Calculations on a complex of a C dopant on an O site and interstitial Li in alpha-quartz silicon(IV) oxide [P3221] (charge 0, spin 1/2, about C1 symmetry, nucleus: O with 2 Si at 1.61 to 1.62 Å, 2.81 Å from the atom with the most spin) with DD-PBE0 on HSE06 geometries yield an isotropic ¹⁷O hyperfine coupling a of -10.3 MHz, an axial ¹⁷O hyperfine coupling b (A∥ = a + 2b) of -3.43 MHz, a quadrupole coupling eQVzz/h of ¹⁷O of -5.33 MHz and a net spin on the atom (in its Voronoi cell) of 0.020 electrons.

Calculations on the gas-phase ligand exchange Pt(CH2CHCH2)2 + BH3 → PtH(CH2CHCH2) + BH2CH2CHCH2 with PBE0-D3(BJ)//ωB97X-D3(BJ) (remark: not checked against measurements) yield a reaction enthalpy at 298 K of 83.5 kJ/mol.

With optB88-vdW//rev-vdW-DF2, we obtain for the reaction CH* → C* + H* on Ni-terminated δ-Ni2Si(100) (axes b < a < c) precovered with 13.4 Si per nm² (1.05 nm² cell) (remark: the same calculation in rev-vdW-DF2 missed its lab check on clean surfaces' barriers) an activation barrier from the adsorbed reactant of 1.93 eV and an energy of the transition state less that on the clean surface, both relative to the gas of -0.18 eV.

With PBEsol ΔSCF on r2SCAN+rVV10 geometries, we obtain for a surface Ti atom (bonded to 3 N, and to 2 F of the adsorbate; 1.0 Å above the adsorbate-free surface's top heavy atom) beside reacted ClF3 (split into ClF2 (on Ti) and F (on Ti)) on TiN(111) with NH adsorbed at 100% of the lattice positions that the next N atoms would occupy (coverage 1.08 × 10¹⁴ cm⁻²) (remark: its lab check passed, but had no case like this; an idealized termination; its calibration, in a metal, may not carry over; other products may be lower) a core-level Ti 2p3/2 binding energy (from the Fermi level, calibrated to one measured line) of 455.95 eV.

Calculations on a self-supporting film (orientation (0001), thickness 0.72 nm) of hexagonal TaN (tantalum(III) nitride) [P-6m2] (thickness 5 atomic layers, two Ta-terminated surfaces, plus an ordered top-side F adlayer, areal density 6.7 at./nm², T = 300 K, I ∥ [1-100]) with r²SCAN (remark: not checked against measurements; magnetic here, unlike the bulk, perhaps spuriously; functionals differ widely on its moments; not relaxed again in its lowest spin state; another spin state competes) yield a ballistic conductance per width of 4.05 G₀/nm, a ballistic conductance per cross-sectional area of 0.435 ×10¹⁵ S/m², a ratio to the bulk's ballistic conductance per area of 12.2, a ratio to the bulk's conductivity (at the same constant relaxation time) of 11.7, a share of the ballistic conductance in the majority spin channel of 27 % and a ratio to the clean film's ballistic conductance (along the same crystal direction) of 0.683.

Calculations on the H-transfer step from adsorbed CHCNH to the Pt(111) surface, CHCNH* → CCNH* + H* with rev-vdW-DF2 yield a C-H distance in the transition state (breaking bond) of 1.47 Å, a magnitude of the transition state's imaginary frequency (rigid slab) of 780 cm-1, a net Bader charge on the adsorbate in the transition state of -0.10 e and a zero-point correction to the forward barrier of -0.14 eV.

With HSE06, we obtain for a complex of a substitutional Zn dopant and interstitial Na in Si (elemental silicon) (charge 0, spin 1/2, about Cs symmetry, nucleus: Zn with 4 Si at 2.29 to 2.71 Å and 1 Na at 2.50 Å, part of the defect, 2.71 Å from the atom with the most spin) (remark: probably depends on the cell's size) a quadrupole coupling eQVzz/h of ⁶⁷Zn of 40.5 MHz, a field-gradient asymmetry η of 0.60, a net spin on the atom (in its Voronoi cell) of 0.097 electrons, a net s spin on the atom (in its PAW sphere) of -0.001 electrons, a net p spin on the atom (in its PAW sphere) of 0.036 electrons and a net d spin on the atom (in its PAW sphere) of 0.009 electrons.

Calculations on La on Zr's site next to a vacancy of O in ZrSiO4 [I41/amd] (in its lowest form at each charge) with HSE06 (remark: not checked against measurements) yield a lowest principal value of the elastic dipole (positive if it expands the crystal) (charge -1, Fermi level at the valence band top) of 12.6 eV, a middle principal value of the elastic dipole (positive if it expands the crystal) (charge -1, Fermi level at the valence band top) of 19.0 eV and a highest principal value of the elastic dipole (positive if it expands the crystal) (charge -1, Fermi level at the valence band top) of 20.2 eV.

With optB88-vdW//rev-vdW-DF2, we obtain for the reaction Co(Me-amd)2(g) + 4 Zn(C2H5)2(g) → Co(s) + 4 Zn(g) + 10 C2H4(g) + 4 HCN(g) + 7 H2(g) (Me-amd: N,N'-dimethylacetamidinate) (remark: this method missed its lab check, putting depositions too far uphill) an electronic reaction energy of 14.56 eV, a reaction free energy with each gas at 1 bar (200 °C) of -0.15 eV, a reaction free energy with each gas at 1 bar (300 °C) of -2.76 eV and a reaction free energy with each gas at 1 bar (400 °C) of -5.36 eV.

With ωB97M-V/SMD//B3LYP-D4, we obtain for the rupture of the Si–N linkage of Si(NH2)3–NHSi(OH)3 (a molecular model of silicon nitride) by HF and H3O⁺ acting together in water (3 additional explicit water molecules, 1 M preassociated etchant, associative pathway) (remark: this method missed its lab check; probably overstates the barrier, as another protonated group would leave first; ωB97M-V's Si-N barriers are far below those from measured etch rates) a gas-phase electronic part of the Gibbs energy barrier at 25 °C of 137.2 kJ/mol, a continuum solvation part of the Gibbs energy barrier at 25 °C of -82.3 kJ/mol, a zero-point part of the Gibbs energy barrier at 25 °C of -0.9 kJ/mol, a thermal enthalpy part of the Gibbs energy barrier at 25 °C of -3.0 kJ/mol and an entropic (-TΔS) part of the Gibbs energy barrier at 25 °C of 5.8 kJ/mol.

With harmonic transition-state theory on r2SCAN+rVV10//rev-vdW-DF2, we obtain for the reaction Mo(HN(CH3)2)(N(CH3)2)2(NH2)* → Mo(N(CH3)2)2(NH2)* + HN(CH3)2* on Mo/N-terminated β-Mo2N(001) (remark: the same calculation in rev-vdW-DF2 missed its lab check on barriers; may include the slab's own magnetism; the program warned about an electronic state; only an estimate, as no saddle converged) a log10 of the forward rate constant in s⁻¹ (200 °C) of 7.0, a log10 of the forward rate constant in s⁻¹ (300 °C) of 8.2, a log10 of the forward rate constant in s⁻¹ (400 °C) of 9.0 and a log10 of the backward rate constant in s⁻¹ (300 °C, per site at unit coverages) of 3.1.

Calculations on a free-standing (111) slab of monoclinic (P21/c) ZrO2 with 6 cation layers (bare, doped with 2 N for O and 1 O vacancy per 49 Å² cell, dopants in the second cation layer) with one-shot HSE06 on r2SCAN+rVV10 orbitals and geometries (remark: not checked against measurements; includes a lasting rearrangement of the host; includes a move of the O vacancy to the surface) yield a solution energy (taking up NH3 and giving off H2O) of 2.580 eV per N.